At the PBEsol level, the band of the bend of OH bonded to Si (mixed with the Si-O stretch of OH bonded to Si; motion of the slab's own bonds; the lower in wavenumber of 2 such; one mode per cell) at the reacting site before the step O-SiMe3* + Sn(NMe2)4 → O-Sn(NMe2)3* + SiMe3(NMe2) (earlier: SiMe3(NMe2) binds at O-H and loses NMe2 as HNMe2) on hydroxylated (101) face of α-cristobalite SiO$_{2}$ with 4.9 OH nm⁻² present as single silanols (cell area 1.6 nm²) (remark: such values missed their lab check in r2SCAN+rVV10) shows a harm. freq. of 874 cm-1.